Simulation summary

orthorhombic BiSr₅As₂ (space group Fmmm), Si dopant on an As site, 1 in 8 by r2SCAN -> substitution energy E_sub 2.36 eV
InGa3As2Sb2 (space group C2), Al substituting for In, 1 in 4 by r2SCAN+rVV10 (remark: doubtful: it includes the strain energy of another functional's geometry) -> substitution energy E_sub -0.28 eV
trigonal Hf₄S₄SeTe₃ (space group P3m1), P dopant on a S site (site 2 of 4), 1 in 12 by rVV10 -> substitution energy E_sub 2.25 eV
orthorhombic SnGa₃Ni₄Sr₂ (space group C222), Zn dopant on a Ni site (site 2 of 3), 1 in 12 by PET-OMat-S (machine-learned potential) -> substitution energy E_sub 0.18 eV
trigonal Zn₂HgSe₃ (space group P3m1), In dopant on a Zn site (site 4 of 4), 1 in 12 by MACE-MPA-0 (machine-learned potential) -> substitution energy E_sub 0.50 eV
tetragonal SnInAg₅ (space group P4/mmm), Sb dopant on a Sn site, 1 in 4 by PBEsol (remark: doubtful) -> substitution energy E_sub 0.04 eV
cubic Se (space group Pm3̄m), Br substitutional, 1 in 32 by PET-MAD-S 1.6 (machine-learned potential) -> substitution energy E_sub 0.01 eV
In2GaAl3As6 (space group P1), Si substituting for Al (site 2 of 3), 1 in 12 by LDA (remark: doubtful: it includes the strain energy of another functional's geometry) -> substitution energy E_sub 1.61 eV
rhombohedral AlZn₂AgLa₄ (space group R3̄m), Si dopant on an Al site, 1 in 4 by r2SCAN -> substitution energy E_sub -0.51 eV
tetragonal NbTa₂Sb (space group P4₂/mmc), Ti dopant on a Nb site, 1 in 8 by OFR2 (remark: doubtful: it includes the strain energy of another functional's geometry) -> substitution energy E_sub -0.02 eV
tetragonal SnSe (space group I4/mmm), Br dopant on a Se site, 1 in 18 by mBEEF (remark: doubtful: it includes the strain energy of another functional's geometry) -> substitution energy E_sub 0.12 eV
HfIn2 (space group P4/mmm), Hg substituting for In, 1 in 16 by r2SCAN+D3(BJ)-ATM+SOC (remark: doubtful: it includes the strain energy of another functional's geometry) -> substitution energy E_sub 0.26 eV
trigonal Ga₆SbAs₅ (space group P31m), Si dopant on a Ga site (site 2 of 3), 1 in 18 by PET-OMat-S (machine-learned potential) -> substitution energy E_sub 0.98 eV
tetragonal MnSe (space group I4̄m2), Al dopant on a Mn site, 1 in 16 by PET-OMat-S (machine-learned potential) (remark: doubtful) -> substitution energy E_sub -0.84 eV
PtOF₂, Cl dopant on a F site (2-fold site) in a sheet, 1 in 16 by LDA (remark: doubtful: it includes the strain energy of another functional's geometry) -> substitution energy E_sub 1.14 eV
tetragonal AlCu₂Pt (space group I4̄m2), Ge dopant on an Al site, 1 in 8 by HSE06 (remark: doubtful: it includes the strain energy of another functional's geometry) -> substitution energy E_sub 1.18 eV